DFT results

r²SCAN+rVV10 gives NH<sub>2</sub>/IrO<sub>2</sub>(110), clean surface (coverage 0.83 per nm², intact) (remark: the thin slab distorts) a d<sub>min</sub>(N_ads-Ir_surf) of 1.90 Å and a maximum change in N–H bond length upon adsorption of -0.014 Å. rev-vdW-DF2 predicts that SiH3N(CH3)2 adsorbed on Si-terminated IrSi(011) (axes b < a < c) precovered with 19.1 Ir per nm² (1.57 nm² cell) (remark: it may split as it lands) has a d<sub>min</sub>(N–Ir), adsorbate N to surface Ir of 2.16 Å, a C–N bond length in the adsorbate of 1.49 Å, a N–Si bond length in the adsorbate of 1.82 Å and a maximum Si-H bond length within the adsorbate of 1.50 Å. rev-vdW-DF2 gives NH on Ir(100) a d<sub>min</sub>(N–Ir), adsorbate N to surface Ir of 2.18 Å and a N–H bond length in the adsorbate of 1.03 Å.